Computed values

Compound, System, Theory, Remark, Initial-state Ga 1s binding-energy shift (relative to its element's mean in the defect-free film) [eV], Initial-state Ga 1s binding-energy shift (relative to the same atom without the defect) [eV]
amorphous In-Ga oxide (In:Ga = 1:2), "Ga atom (bonded to 5 O; 3.31 Å from the defect) at an O vacancy (charge +2; the missing O was bonded to 3 Ga; nearest metals Ga at 2.2 Å, Ga at 2.6 Å, Ga at 2.6 Å, Ga at 3.1 Å and Ga at 3.2 Å)", r²SCAN, "not checked against measurements; a learned potential made the glass; includes a lasting rearrangement of the glass; without the cell's charged background, about 0.2 eV higher per unit of positive charge; with the core hole its sign may differ", -0.07, -0.18
amorphous In-Ga-Zn oxide (In:Ga:Zn = 2:3:1), "Ga atom (bonded to 5 O; to 4 O without the defect; 3.71 Å from the defect) at an O vacancy (charge +2; the missing O was bonded to 2 In, 1 Ga and 1 Zn; nearest metals In at 2.3 Å, Zn at 2.3 Å, In at 2.9 Å, Ga at 2.9 Å and Ga at 3.4 Å)", r²SCAN, "not checked against measurements; a learned potential made the glass; without the cell's charged background, about 0.2 eV higher per unit of positive charge; with the core hole its sign may differ", -0.10, -0.12
Ga-Zn-O in the amorphous phase (Ga:Zn at. ratio 5:1), "Ga atom (bonded to 4 O; 2.46 Å from the defect) at interstitial H (charge -1; as a hydroxyl; nearest metals Ga at 2.5 Å, Ga at 2.8 Å, Ga at 2.8 Å, Ga at 2.8 Å and Zn at 3.2 Å)", r²SCAN, "not checked against measurements; a learned potential made the glass; metals trap two of the electrons; without the cell's charged background, about 0.2 eV higher per unit of positive charge; with the core hole its sign may differ", 0.03, -0.07
amorphous In-Ga-Zn oxide (In:Ga:Zn = 1:4:1), "Ga atom (bonded to 5 O; to 4 O without the defect; 3.02 Å from the defect) at interstitial H (charge -1; as a hydroxyl; nearest metals Ga at 2.4 Å, In at 2.4 Å, Ga at 2.5 Å, Zn at 2.6 Å and Ga at 2.7 Å)", r²SCAN, "not checked against measurements; a learned potential made the glass; metals trap two of the electrons, and in HSE06 such forms are almost never as stable as charge +1; without the cell's charged background, about 0.2 eV higher per unit of positive charge; with the core hole its sign may differ", -0.24, -0.42